gas-phase reaction Ti(C5Me5)(OMe)3 → Ti(OMe)3 + C5Me5; ωB97M-V//PBE0-D3(BJ) (remark: not checked against measurements; unsure, as CCSD(T) disagrees); bond dissociation enthalpy at 298 K 279.2 kJ/mol; Gibbs energy of reaction at 298 K and 1 bar 199 kJ/mol; Gibbs energy of reaction at 500 K and 1 bar 145 kJ/mol; Gibbs energy of reaction at 700 K and 1 bar 93 kJ/mol
the gas-phase reaction BF2Cl → BF2 + Cl; ωB97M-V//PBE0-D3(BJ) (remark: not checked against measurements); bond dissociation enthalpy at 298 K 518.1 kJ/mol; Gibbs energy of reaction at 298 K and 1 bar 478 kJ/mol; Gibbs energy of reaction at 500 K and 1 bar 450 kJ/mol; Gibbs energy of reaction at 700 K and 1 bar 422 kJ/mol
gas-phase reaction Zn(OSiMe3)2 → Zn(OSiMe3) + OSiMe3; r²SCAN-D4//PBE0-D3(BJ) (remark: not checked against measurements); bond dissociation enthalpy at 298 K 410.1 kJ/mol
the gas-phase reaction Zr(CF3)(OMe)3 → Zr(OMe)3 + CF3; CCSD(T)//PBE0-D3(BJ) (remark: not checked against measurements); bond dissociation enthalpy at 298 K 312.8 kJ/mol
gas-phase reaction SbH2 → SbH + H; PBE0-D3(BJ); bond dissociation enthalpy at 298 K 254.0 kJ/mol; reaction entropy at 298 K and 1 bar 92 J/(mol K)
gas-phase reaction Hf(GeH3)(NMe2)3 → Hf(NMe2)3 + GeH3; PBE0-D3(BJ) (remark: not checked against measurements); bond dissociation enthalpy at 298 K 294.9 kJ/mol; reaction entropy at 298 K and 1 bar 166 J/(mol K)
gas-phase reaction Cu(NMe2) → Cu + NMe2; PBE0-D3(BJ) (remark: not checked against measurements); bond dissociation enthalpy at 298 K 168.9 kJ/mol; reaction entropy at 298 K and 1 bar 131 J/(mol K)
gas-phase reaction Cu(thd) → Cu + thd, thd: 2,2,6,6-tetramethyl-3,5-heptanedionato; PBE0-D3(BJ) (remark: not checked against measurements); bond dissociation enthalpy at 298 K 321.6 kJ/mol; reaction entropy at 298 K and 1 bar 166 J/(mol K)
gas-phase reaction SiF3(OiPr) → SiF2(OiPr) + F; CCSD(T)//PBE0-D3(BJ); bond dissociation enthalpy at 298 K 688.3 kJ/mol
gas-phase reaction ZrF4(PH3) → ZrF4 + PH3; ωB97M-V//PBE0-D3(BJ) (remark: not checked against measurements); bond dissociation enthalpy at 298 K 35.7 kJ/mol; Gibbs energy of reaction at 298 K and 1 bar -1 kJ/mol; Gibbs energy of reaction at 500 K and 1 bar -27 kJ/mol; Gibbs energy of reaction at 700 K and 1 bar -53 kJ/mol
gas-phase reaction Ti(MeCp)Et3 → Ti(MeCp)Et2 + Et; ωB97M-V//PBE0-D3(BJ); bond dissociation enthalpy at 298 K 203.1 kJ/mol; Gibbs energy of reaction at 298 K and 1 bar 149 kJ/mol; Gibbs energy of reaction at 500 K and 1 bar 111 kJ/mol; Gibbs energy of reaction at 700 K and 1 bar 74 kJ/mol
gas-phase reaction Cd(NEtMe)2 → Cd(NEtMe) + NEtMe; CCSD(T)//PBE0-D3(BJ) (remark: not checked against measurements; the program warned about an electronic state); bond dissociation enthalpy at 298 K 293.7 kJ/mol
gas-phase reaction ZnFCl → ZnF + Cl; ωB97M(2)//PBE0-D3(BJ); bond dissociation enthalpy at 298 K 425.2 kJ/mol
gas-phase reaction In(OtBu)3 → In(OtBu)2 + OtBu; CCSD(T)//PBE0-D3(BJ) (remark: not checked against measurements); bond dissociation enthalpy at 298 K 321.0 kJ/mol
the gas-phase reaction MgMeCl → MgCl + Me; ωB97M(2)//PBE0-D3(BJ) (remark: not checked against measurements); bond dissociation enthalpy at 298 K 262.5 kJ/mol
gas-phase reaction RhCp(CO)(N2) → RhCp(CO) + N2; ωB97M(2)//PBE0-D3(BJ) (remark: not checked against measurements; a ground state's spin is unsure); bond dissociation enthalpy at 298 K 114.9 kJ/mol